formula	case	theory	remark	Arrhenius parameter Ea for the rate constant from the adsorbed state at 250 °C [eV]	log₁₀ of the Arrhenius prefactor for the surface reaction starting from the adsorbed state, in s⁻¹, at 250 °C	log10 of the forward rate constant from the adsorbed state (s⁻¹) at 250 °C	log10(k_rev/s⁻¹) at 250 °C	lg of the reactive collision probability at the surface at 250 °C
amorphous SiO2 with 4.1 OH per 100 Å² of surface	reaction O-H* + Zr(NMe2)4 → O-Zr(NMe2)3* + HNMe2 (Zr(NMe2)4 = tetrakis(dimethylamido)zirconium) at a full inhibitor layer of (dimethylamino)trimethylsilane (bound by SiMe3(NMe2) + H* → SiC3H9* + C2H7N; 2.8 per nm²), less one molecule per cell,, 1.45 nm² slab cell, gas phase at 10 Pa	transition-state theory on r2SCAN+rVV10	not checked against measurements; from a constrained structure, not a true saddle; one patch of a glass that a learned potential made; the slab has a lower form; with estimated vibrations	0.21	9.9	7.8	1.3	-4.8